{"compound": "MgLa2GeO6", "space_group": "R-3", "system": "K substituting for La, 1 in 6", "method": "DFT (PBEsol)", "ΔE_sub [eV]": 8.29}
{"compound": "ordered Ta0.25Nb0.75Mo", "space_group": "No. 47", "system": "Pb_Mo (next to 4 Nb and 4 Ta), 1 in 16", "method": "MACE-MPA-0 (machine-learned potential)", "ΔE_sub [eV]": 1.54}
{"compound": "CoGa2", "space_group": "No. 11", "system": "Al_Ga (11-fold site), 1 in 24", "method": "HSE06 hybrid DFT", "ΔE_sub [eV]": -0.38}
{"compound": "In4Al3Sb7", "space_group": "Cm", "system": "Sn substituting for Sb (site 5 of 7), 1 in 21", "method": "r²SCAN+SOC", "remark": "doubtful: it includes the strain energy of another functional's geometry", "ΔE_sub [eV]": 0.86}
{"compound": "TiCu2Al", "space_group": "Fm-3m", "system": "In substituting for Al, 1 in 8", "method": "DFT (PBEsol)", "ΔE_sub [eV]": 0.69}
{"compound": "InAl7N8", "space_group": "Pm", "system": "As substituting for N (site 5 of 8), 1 in 16", "method": "r2SCAN meta-GGA", "remark": "doubtful", "ΔE_sub [eV]": 5.58}
{"compound": "Ga5Al3N5P3", "space_group": "No. 156", "system": "Si_Ga (site 4 of 5), 1 in 15", "method": "HSE06 hybrid DFT", "ΔE_sub [eV]": 0.30}
{"compound": "Hf3SnO8", "space_group": "No. 3", "system": "hafnium-site vanadium (site 1 of 3), 1 in 6", "method": "r²SCAN+D3(BJ)", "ΔE_sub [eV]": 4.10}
{"compound": "LiCd2AlSe4", "space_group": "I-4", "system": "Ga substituting for Al, 1 in 5", "method": "SevenNet-l3i5 (machine-learned potential)", "ΔE_sub [eV]": 0.74}
{"compound": "La2Rh3CuGa4", "space_group": "P-4m2", "system": "In substituting for Ga (site 2 of 3), 1 in 16", "method": "HSE06 hybrid DFT", "ΔE_sub [eV]": 0.54}
{"compound": "Cu4Zn3", "space_group": "No. 148", "system": "Cd_Zn, 1 in 12", "method": "BEEF-vdW", "remark": "doubtful: it includes the strain energy of another functional's geometry", "ΔE_sub [eV]": 0.46}
{"compound": "La2InBi5", "space_group": "No. 65", "system": "Ag_In, 1 in 4", "method": "HSE06 hybrid DFT", "remark": "doubtful", "ΔE_sub [eV]": 0.09}
{"compound": "ScZn3InO6", "space_group": "No. 160", "system": "Au_Zn (site 3 of 3), 1 in 9", "method": "r2SCAN meta-GGA", "ΔE_sub [eV]": 4.63}
{"compound": "1T-HfTe2", "system": "I_Te, 1 in 18", "method": "DFT-LDA", "remark": "doubtful: it includes the strain energy of another functional's geometry", "ΔE_sub [eV]": -0.63}
{"compound": "Ba2Nb5O9", "space_group": "No. 123", "system": "In_Nb (5-fold site), 1 in 10", "method": "r2SCAN meta-GGA", "ΔE_sub [eV]": 2.87}
{"compound": "Hf2ZrSiC4", "space_group": "No. 156", "system": "B_Si, 1 in 4", "method": "optB86b-vdW", "remark": "doubtful: it includes the strain energy of another functional's geometry", "ΔE_sub [eV]": 2.02}